DFT results

Crystal; Symmetry; Case; Method; Result; measured
tetragonal Cl2 Mn1; I4̄2d, No. 122; -; r2SCAN+U+rVV10 fit to orders, mean field; mean-field Néel temperature by the fit to orders 195 K; -
trigonal Ba5 Mo2 O15 Tc2; P3̄m1, No. 164; transition: Néel; r2SCAN+U fit to orders; "mean-field Néel temperature by the fit to orders 867 K; Curie-Weiss temperature by the fit to orders -1194 K; magnon bandwidth by the fit to orders 135 meV; magnon speed by the fit to orders 45.5 km/s"; -
tetragonal Co1 Mg1 Te2; I4̄2d, No. 122; transition: Néel; r2SCAN+rVV10 fit to orders, mean field; mean-field Néel temperature by the fit to orders 374 K; -
orthorhombic Ba1 F4 Mn1; Cmc2₁, No. 36; transition: Néel; r2SCAN fit to orders; "mean-field Néel temperature by the fit to orders 95 K; Curie-Weiss temperature by the fit to orders -97 K; magnon bandwidth by the fit to orders 10 meV; magnon speed by the fit to orders 5.0 km/s"; Curie-Weiss temperature = -40 K
trigonal Cs10 Fe2 O3 Se5; P3̄m1, No. 164; transition: Néel; r2SCAN+rVV10 fit to orders, mean field; mean-field Néel temperature by the fit to orders 1830 K; -